Computed values

* beta-Si3N4 in P63/m, interstitial As, charge +2, 1 unpaired electron, no free-carrier scattering, 1e20 defects/cm³: HSE06 (partly with r²SCAN force constants) + T-matrix and Boltzmann transport (remark: the same calculation in r2SCAN missed its lab check on dopants that give free carriers; the defect's scattering is probably a little low; leaves out scattering by the defect's spin or reorientation; this method makes the pure crystal's conductivity far too high; rough, as an atom is too loosely held to be harmonic) κ_lat perpendicular to c at 300 K 87.4 W m-1 K-1, lattice contribution to the thermal conductivity in the c direction at 300 K 187 W m-1 K-1
* bromine-passivated Ge(100)-2×1 surface with one bromine atom on each dimer atom, etch step (*Ge)GeBr3 → *GeBr + GeBr2(g) (GeBr2 leaving; once the site has reacted with 2 Br2), 1.28 nm² cell: r²SCAN+rVV10 (remark: this method missed its lab check on barriers; includes the strain of a crowded layer) activation barrier 0.33 eV